{"formula": "the gas-phase oxidative addition CuCp + H2 → CuH2Cp", "xc": "ωB97M-V on a saddle from the learned potential OrbMol-v2", "remark": "not checked against measurements; DFT didn't confirm this saddle", "transition-state electronic energy relative to the separated reactants (triplet path) [kJ/mol]": 283.1}
{"formula": "In on Ta's site in amorphous Ta36Si14N50", "case": "mean over sites", "xc": "RPBE on r2SCAN geometries", "remark": "not checked against measurements; a learned potential made the glass; only 1 site gave a value", "substitution energy relative to bulk In and bulk Ta [eV]": 2.60}
{"formula": "amorphous In-Ga-Zn-O (In:Ga:Zn = 3:1:2)", "case": "O atom (bonded to 3 In and 1 Zn at 1.99 to 2.25 Å), sample 5, generated by quenching, no defect introduced", "xc": "HSE06 on r2SCAN geometries", "remark": "such values missed their lab check; a learned potential made the glass", "¹⁷O NMR quadrupolar coupling parameter C_Q [MHz]": 1.97}
{"formula": "gas-phase dissociative electron attachment e⁻ + PHMe2 → PMe2 + H⁻", "xc": "CCSD(T)//ωB97X-D3(BJ)", "remark": "not checked against measurements", "thermodynamic energy threshold E_thr at 0 K [eV]": 2.66}
{"formula": "model 2 of the SiO2/Si3N4 interface", "case": "Si atom (bonded to 1 O at 1.64 Å and 3 N at 1.74 to 1.81 Å; 0.9 Å into the amorphous Si3N4 from the interface) in a stack", "xc": "r2SCAN ΔSCF on HSE06 geometries", "remark": "atoms' shifts narrowly missed their lab check; one small model of the interface; the frozen core made Si's shifts 12% too large in test molecules", "core-level shift (CLS) of Si 2p from its mean binding energy at interior sites of the amorphous Si3N4 [eV]": 1.01}
{"formula": "surface-fluorinated β-Ga2O3(010), 11.6 F nm⁻²", "case": "reaction Ga(dmae)* + 2 F* → Ga vacancy + GaF2(dmae)(g) (dmae = 2-dimethylaminoethoxide) at a top Ga atom (originally bonded to 3 F and 2 O), cell area 1.37 nm²", "xc": "ωB97M-V//r2SCAN+rVV10", "remark": "not checked against measurements; the surface is metastable, as it has a lower form", "energy required for desorption of the etch product [eV]": 5.54}
{"formula": "indium–cesium neutral-atom pair in isolation", "case": "lowest electronic state found, unrestricted calculation", "xc": "scalar-relativistic r2SCAN", "excess of α over β electrons at an interatomic distance of 1 Å": 2, "excess of α over β electrons at an interatomic distance of 1.1 Å": 2, "excess of α over β electrons at an interatomic distance of 1.2 Å": 2, "excess of α over β electrons at an interatomic distance of 1.3 Å": 2, "excess of α over β electrons at an interatomic distance of 1.4 Å": 2, "excess of α over β electrons at an interatomic distance of 1.5 Å": 2}
{"formula": "Si46N32C26H28 model of a-SiCN:H at 21 at% H", "case": "reaction Si-H + NH3 → Si-NH2 + H2 of one molecule with one Si-H bond, at one Si–H bond of length 1.49 Å chosen for a low saddle-point energy, with nearest neighbours 1 H and 3 N for the attacked atom and 1 Si for the leaving atom", "xc": "r2SCAN+rVV10", "remark": "the glass is a bond-switching model; this glass's gap and easiest reactions may be those of defects; the highest of 2 saddles", "calculated Eg(Γ) at the transition state [eV]": 1.72}
{"formula": "bare (110) face of RuAl", "case": "surface Ru atom (bonded to H, 6 Al and 4 Ru, and to C of the adsorbate; level with the adsorbate-free surface's top heavy atom; one of 4 alike) beside intact adsorbed Ta(NMe2)5, adsorbed at an areal density of 1.00/nm²", "xc": "r2SCAN on r2SCAN+rVV10 geometries", "remark": "at best metastable, as a reacted form is lower", "initial-state Bader charge of Ru (no core hole) [e]": -1.71, "Bader charge of Ru with the core hole (hole charge included) [e]": -1.54}
{"formula": "an isolated pair of neutral Ge and Hf atoms", "case": "lowest electronic state found, relative to the separate atoms", "xc": "scalar-relativistic r2SCAN", "remark": "not checked against measurements", "V(r = 0.35 Å) [eV]": 8033.3, "V(r = 0.4 Å) [eV]": 5420.7, "V(r = 0.45 Å) [eV]": 3794.3, "V(r = 0.5 Å) [eV]": 2726.6, "V(r = 0.6 Å) [eV]": 1454.8, "V(r = 0.7 Å) [eV]": 795.4}
{"formula": "antipolar orthorhombic HfO2 (space group Pbca) with substitutional tin at 6.25% of cation sites and charge-uncompensated vacancies at 3.12% of O sites", "case": "zero pressure, one Hf30Sn2O62 SQS", "xc": "HSE06 on r2SCAN+rVV10 geometries", "remark": "not checked against measurements", "highest occupied level relative to that of the polar Pca2_1 phase, aligned at the anions [eV]": -0.06, "CBM relative to the polar Pca21 phase's CBM, anion-aligned [eV]": 0.08}
{"formula": "otherwise clean Si(001)-2×1, with its top three layers of Ge", "case": "reaction H* + H* → H2(g) (recombinative desorption) at neighbouring atoms of two dimers in one row (Ge-H and Ge-H), surface supercell of 2.36 nm²", "xc": "HSE06-D3(BJ)//r2SCAN+rVV10", "remark": "r2SCAN+rVV10 missed its lab check on barriers; a state with two lone dangling bonds may have a lower, spin-polarized form; its electronic state is in doubt", "energy barrier [eV]": 2.04, "energy barrier of the reverse surface reaction, from adsorbed products [eV]": 0.91}